| crystal | symmetry | theory | density [g/cm³] | energy above competing phases [meV/atom] | cohesive energy [eV/atom] | states at Fermi level [per eV per atom] |
|---|---|---|---|---|---|---|
| ScRuSi | P-62m | DFT-r2SCAN | 6.28 | -89 | 5.97 | 0.21 |